Simulation summary

gaseous WMe3, name: trimethyltungsten by binary-encounter-Bethe (BEB) theory on G0W0 levels//ωB97X-D3(BJ) (remark: not checked against measurements) => maximum total EI cross section 17.4 Å², incident electron energy at maximum ionization cross section 66 eV
gaseous CrO2(OH)(OtBu), name: (tert-butoxo)(hydroxo)dioxochromium by binary-encounter-Bethe (BEB) theory on Hartree-Fock orbitals with an ωB97M-V threshold (remark: not checked against measurements; its ionization threshold is unsure) => maximum total EI cross section 17.8 Å², incident electron energy at maximum ionization cross section 92 eV
gaseous Fe(CO)4(PMe3), name: tetracarbonyl(trimethylphosphine)iron by binary-encounter-Bethe (BEB) theory on Hartree-Fock orbitals with an ωB97M-V threshold (remark: not checked against measurements; its ionization threshold is unsure) => maximum total EI cross section 24.4 Å², incident electron energy at maximum ionization cross section 91 eV
gaseous HC3N, name: cyanoacetylene by binary-encounter-Bethe (BEB) theory on G0W0 levels//ωB97X-D3(BJ) (remark: this method missed its lab check) => maximum total EI cross section 7.00 Å²
gaseous PCl2(OSiMe3), name: dichloro(trimethylsiloxy)phosphine by binary-encounter-Bethe (BEB) theory on G0W0 levels//ωB97X-D3(BJ) (remark: this method missed its lab check) => maximum total EI cross section 24.2 Å²
gaseous Ru(CO)2(CNMe), name: dicarbonyl(methyl isocyanide)ruthenium by binary-encounter-Bethe (BEB) theory on G0W0 levels//ωB97X-D3(BJ) (remark: not checked against measurements) => maximum total EI cross section 21.1 Å², incident electron energy at maximum ionization cross section 78 eV
gaseous Zr(NCO)(OMe)3, name: (isocyanato)trimethoxozirconium by binary-encounter-Bethe (BEB) theory on G0W0 levels//ωB97X-D3(BJ) (remark: not checked against measurements) => maximum total EI cross section 23.7 Å², incident electron energy at maximum ionization cross section 84 eV
gaseous TiCpH2, name: (cyclopentadienyl)dihydridotitanium by binary-encounter-Bethe (BEB) theory on G0W0 levels//ωB97X-D3(BJ) (remark: not checked against measurements) => maximum total EI cross section 16.7 Å², incident electron energy at maximum ionization cross section 72 eV